{"compound": "C", "space_group": "Fd-3m", "system": "Ge on C's site next to O on C's site, charge -2, Cs symmetry, atom: the defect's O, with 1 C and 1 Ge as neighbours", "method": "r2SCAN", "C–O–Ge bond angle [degrees]": 127}